First-principles data

r2SCAN ΔSCF on r2SCAN+rVV10 geometries gives a surface As atom (bonded to 3 Ga, and to Si of the adsorbate; 0.4 Å below the adsorbate-free surface's top heavy atom) beside reacted SiH2I2 (split into H2ISi (on As) and I (on Ga)) on bare GaAs(110) (coverage 0.74 per nm²) (remark: its lab check passed, but had no case like this; other products may be lower) a ΔBE(As 3d5/2) vs. the substrate peak of 0.56 eV, an initial-state contribution to the substrate-referenced arsenic 3d5/2 binding-energy shift of 0.33 eV and a ΔBE_final(As 3d5/2) vs. substrate peak of 0.23 eV.